DFT results

diamond cubic Si (Fd-3m), (110) surface, 7.7 Å film, hydrogen-capped by PBEsol -> slab thickness between the outermost non-H nuclei 5.725 Å, smallest separation between two non-hydrogen atoms 2.341 Å